First-principles data

Crystal, System, Theory, Remark, "In-plane stress along the cell's 4.94 Å edge (of the equally strained bulk crystal, positive if tensile) [GPa]", "In-plane stress perpendicular to the cell's 4.94 Å edge (of the equally strained bulk crystal, positive if tensile) [GPa]", In-plane shear stress magnitude along the cell's 4.94 Å edge (of the equally strained bulk crystal) [GPa], Surface stress along the cell's 4.94 Å edge (positive if tensile) [N/m], Surface stress perpendicular to the cell's 4.94 Å edge (positive if tensile) [N/m], Magnitude of the shear surface stress along the cell's 4.94 Å edge [N/m]
a free-standing (101) film of 8 cation layers cut from polar orthorhombic (Pca21) HfO2, "polar axis c, at -1.5% biaxial strain, with 1 × (OH⁻ added on the positive face and H⁺ added on the negative face) per 35 Å² cell", r2SCAN+rVV10, not checked against measurements, -6.95, -6.37, 0.06, 1.13, 5.78, 1.47